zinc(II) sulfide (P63mc, hexagonal), wurtzite, uniaxial tension along [2-1-10], all other stress components relaxed / r2SCAN / elastic strain energy per atom under a tensile strain of 30% 276.0 meV/atom / elastic strain energy per atom under a tensile strain of 32.5% 303.0 meV/atom
aluminium nitride (F-43m, cubic), under (111)[11-2] shear, all other stress components relaxed / r2SCAN / E_strain at shear strain γ = 1.4% 0.6 meV/atom / E_strain at shear strain γ = 3.5% 3.5 meV/atom / E_strain at shear strain γ = 7% 13.2 meV/atom / E_strain at shear strain γ = 10.5% 27.8 meV/atom / E_strain at shear strain γ = 14% 46.4 meV/atom / E_strain at shear strain γ = 17.5% 68.0 meV/atom
ruthenium metal (Fm-3m, cubic), stretched equally in all directions within (110), thickness unconstrained / r2SCAN / E_strain at 0.8% biaxial strain 3.6 meV/atom / E_strain at 2% biaxial strain 22.3 meV/atom
niobium trialuminide (I4/mmm, tetragonal), D022 structure, [100] tensile loading, all other stress components relaxed to zero / r2SCAN (remark: past the first instability in r2SCAN) / elastic strain energy per atom under a tensile strain of 15% 204.9 meV/atom / elastic strain energy per atom under a tensile strain of 15.7% 220.5 meV/atom / elastic strain energy per atom under a tensile strain of 16.2% 233.6 meV/atom / elastic strain energy per atom under a tensile strain of 16.9% 247.6 meV/atom / elastic strain energy per atom under a tensile strain of 17.5% 260.2 meV/atom
tantalum trialuminide (I4/mmm, tetragonal), D0₂₂ structure, hydrostatic tension / r2SCAN / deformation energy at mean linear strain ε_m = 0.8% 4.0 meV/atom / deformation energy at mean linear strain ε_m = 2% 23.9 meV/atom / deformation energy at mean linear strain ε_m = 4% 89.7 meV/atom / deformation energy at mean linear strain ε_m = 6% 190.2 meV/atom / deformation energy at mean linear strain ε_m = 8% 318.6 meV/atom / deformation energy at mean linear strain ε_m = 10% 469.4 meV/atom
copper (Fm-3m, cubic), ordered substitutional alloy with Te occupying 1/16 of the Cu sites, neutral Cu15Te cell of space group Im-3m, uniaxial tension along [110], other stress components relaxed / r2SCAN / elastic strain energy per atom under a tensile strain of 10% 20.7 meV/atom
cobalt metal (P63/mmc, hexagonal), under isotropic tensile stress / PBEsol (remark: past the first instability in PBEsol) / deformation energy at mean linear strain ε_m = 20% 1445.8 meV/atom
zirconium oxide (P21/c, monoclinic), baddeleyite, a < b < c, β = 99°, uniaxial tensile stress along [001] / r2SCAN / elastic strain energy per atom under a tensile strain of 1% 0.7 meV/atom / elastic strain energy per atom under a tensile strain of 2.5% 4.6 meV/atom / elastic strain energy per atom under a tensile strain of 3.8% 10.9 meV/atom / elastic strain energy per atom under a tensile strain of 5% 19.9 meV/atom / elastic strain energy per atom under a tensile strain of 6.2% 31.3 meV/atom / elastic strain energy per atom under a tensile strain of 7.5% 44.4 meV/atom